| formula | symmetry | case | functional | remark | E_f [eV per atom] |
|---|---|---|---|---|---|
| La3Ni2N3SbP | Cmcm, #63 | - | PET-OMat-S (machine-learned potential) | - | -1.0 |
| Sn2WMo2S10 | Cm | - | LDA | doubtful: it includes the strain energy of another functional's geometry | -0.7 |
| AgBrCl | Cm, #8 | freestanding sheet, 1 layer | rVV10 | - | -0.4 |
| Zr2BN | Cmcm, #63 | - | PBEsol | - | -1.4 |
| BaPbTa15O32 | R3, #146 | - | MACE-MPA-0 (machine-learned potential) | - | -2.8 |
| La8GeSe4S3 | R-3m | - | HSE06 | - | -2.1 |
| Rh2NiAl | Fm-3m, #225 | - | OFR2 | doubtful: it includes the strain energy of another functional's geometry | -0.5 |
| In2CrTeO8 | Cmmm | - | r²SCAN+rVV10 | doubtful: it includes the strain energy of another functional's geometry | -1.7 |
| TiFeAs | P-62m, #189 | - | r2SCAN | - | -0.6 |
| La3AgAu | Cmcm, #63 | - | PBEsol | - | -0.4 |
| D024 TiPt3 | - | - | PET-OMat-S (machine-learned potential) | - | -0.9 |
| Ag3Cu | P-6m2, #187 | - | MS-B86bl | doubtful: it includes the strain energy of another functional's geometry | 0.1 |
| MgZrPd2 | P4/mmm, #123 | - | PBEsol | - | -0.7 |
| Ag2SiS3 | Cmc21 | - | PET-OMat-S (machine-learned potential) | - | -0.4 |
| Sc2AlIn3Te8 | C2/m | - | BEEF-vdW | doubtful: it includes the strain energy of another functional's geometry | -0.6 |
| Zr4PtGa | P4/mcc, #124 | - | LDA | doubtful: it includes the strain energy of another functional's geometry | -0.6 |
| La2Al2SiGeO10 | C2 | - | OFR2 | - | -3.0 |
| AgAu3In4Sn4 | P-43m, #215 | - | r2SCAN | - | -0.1 |
| W3SiO8 | Immm, #71 | - | SOGGA | - | -2.1 |
| Sc6RuCo | I4/mmm, #139 | - | r2SCAN | doubtful | -0.3 |
| YMnNiGe2 | I-4m2 | - | SevenNet-0 (machine-learned potential) | - | -0.6 |
| Zr5Se5O3 | Cm, #8 | - | PBEsol | - | -2.0 |
| Ni6Au2Sn4BiSb | P1, #1 | - | r²SCAN+rVV10 | doubtful: it includes the strain energy of another functional's geometry | -0.1 |
| Rh5CoAl4 | P4/mmm, #123 | - | PET-OMat-S (machine-learned potential) | - | -0.8 |